Calculated properties

crystal & symmetry & method & remark & result \\
\hline
ordered AgI0.5Cl0.5 & #122 & r2SCAN+rVV10 shifted to the HSE06 gap & - & refractive index at 589 nm (E ⊥ c) 2.13; index of refraction along c at a wavelength of 589 nm 2.16 \\
CsNaHfS3 & Cmcm & r2SCAN+rVV10 & - & density-of-states mass of conduction electrons 1.2 mₑ; effective DOS N_c (T = 300 K) 3.3e+19 cm^-3; energy of the next conduction band above the lowest one 1.05 eV; hole effective mass m_h* 1.4 mₑ; hole density-of-states effective mass 2.8 mₑ; effective density of states for holes at T = 300 K 1.2e+20 cm^-3 \\
Cd5(BO3)3Cl & Cm & r²SCAN & - & heat of formation -1.87 eV atom⁻¹ \\
C24H28B2N16O2Sr & #2 & r2SCAN+rVV10 & - & elastic modulus c24 0.7 GPa; elastic modulus c25 2.2 GPa; elastic modulus c26 -1.4 GPa; elastic modulus c34 -4.2 GPa; elastic modulus c35 4.1 GPa; elastic modulus c36 -1.5 GPa \\
molybdenum ruthenium aluminum boride (Mo2Ru5AlB2) & #127 & r²SCAN & - & closest Ru–B contact distance 2.13 Å; closest Ru–Al contact distance 2.54 Å; closest Mo–B contact distance 2.57 Å \\
cadmium beryllium selenide (CdBeSe2) & #8 & r²SCAN & - & elastic shear modulus 28.5 GPa; tensile modulus 74.1 GPa; ν 0.30; density 5.20 g/cm^3; B 62.1 GPa; A_U 0.60 \\
ordered TlI0.5Br0.5 & #123 & r2SCAN+rVV10 & - & conduction-band effective mass 0.34 mₑ \\
Sr-Pd-Au compound Sr2Pd2Au15 & #166 & r²SCAN & - & average imaginary part of the interband relative permittivity (800–2500 nm) 24 \\
cesium thallium bromide (CsTl4Br5) & #71 & HSE06 & - & calculated band gap 3.23 eV \\
InBr2F & #71 & r2SCAN+rVV10 & - & average volume per atom 25.4 Å^3/atom \\
ZrTi2Ni2Pd2As4 & #6 & r²SCAN & - & electric field gradient V_zz at Zr -4.99 ×10²¹ V/m²; quadrupole asymmetry parameter for zirconium 0.76; size of the Zr NMR quadrupolar coupling C_Q 21.2 MHz; maximum zirconium nuclear quadrupole resonance (NQR) frequency 5.84 MHz \\
ordered RbBr0.75Cl0.25 & #221 & HSE06 & - & calculated E_g^dir 5.67 eV; calculated E_g (with SOC) 5.51 eV; calculated minimum vertical band gap in the presence of SOC 5.51 eV \\
sodium lithium technetium fluoride (NaLiTcF6) & #163 & r²SCAN & - & size of the Li NMR quadrupolar coupling C_Q 0.028 MHz; maximum lithium nuclear quadrupole resonance (NQR) frequency 0.014 MHz; electric field gradient V_zz at Tc 2.18 ×10²¹ V/m²; quadrupole asymmetry parameter for technetium 0.00; size of the Tc NMR quadrupolar coupling C_Q 6.81 MHz; maximum technetium nuclear quadrupole resonance (NQR) frequency 1.13 MHz \\
Ba-Au-Zn compound BaAu2Zn2 & #139 & r²SCAN & - & size of the Zn NMR quadrupolar coupling C_Q 1.18 MHz; maximum zinc nuclear quadrupole resonance (NQR) frequency 0.353 MHz \\
actinium scandium molybdenum oxide (AcScMoO6) & #149 & r²SCAN & - & average QTAIM charge of Sc 2.09 e; average QTAIM charge of Ac 2.43 e; average QTAIM charge of Mo 2.89 e; average QTAIM charge of O -1.23 e \\
La2Mn2C2N & #12 & r²SCAN & - & maximum spin moment within an atomic sphere 2.27 Bohr magnetons \\
Sr-Mg-Ag-Au compound SrMg2AgAu4 & #166 & r²SCAN & metallic, and in good metals electrons carry most of the heat & ratio of bulk to shear moduli (K/G) 3.46; longitudinal speed of sound 2.94 km s⁻¹; S-wave velocity V_S 1.34 km s⁻¹; mean sound velocity v_m 1.51 km s⁻¹; T_D 162 K; minimum lattice contribution to the thermal conductivity 0.41 W/mK \\
CoRh2Al4 & P4/mmm & r²SCAN & - & R at λ = 450 nm 49 %; R at λ = 550 nm 50 %; R at λ = 633 nm 55 %; R at λ = 650 nm 55 % \\
AuS2O6F2 & #2 & HSE06 & - & calculated E_g^dir 2.66 eV; calculated E_g (with SOC) 2.53 eV \\
Hf2NbGa & P4/mmm & r²SCAN & - & Hf 5d orbital occupancy per atom 3.0; occupied Hf 5d band center relative to the Fermi level -1.60 eV; Nb 4d orbital occupancy per atom 4.4; occupied Nb 4d band center relative to the Fermi level -1.30 eV; Ga 4s orbital occupancy per atom 1.1; occupied Ga 4s band center relative to the Fermi level -6.67 eV \\
MnVP2O7 & #5 & HSE06 & - & calculated E_g^dir 3.61 eV \\
Co-Rh compound CoRh2 & #164 & r²SCAN & - & electric field gradient V_zz at Co -3.00 ×10²¹ V/m²; quadrupole asymmetry parameter for cobalt 0.00; size of the Co NMR quadrupolar coupling C_Q 30.4 MHz; maximum cobalt nuclear quadrupole resonance (NQR) frequency 6.52 MHz \\
yttrium tantalum ruthenium silicide (Y2TaRuSi2) & #115 & r²SCAN & - & density of states at the Fermi level 0.55 per eV per atom \\
Hf4BTe5 & #12 & r2SCAN+rVV10 & - & Bader volume averaged over Hf sites 14.5 Å3; Bader volume averaged over B sites 18.7 Å3; Bader volume averaged over Te sites 34.3 Å3 \\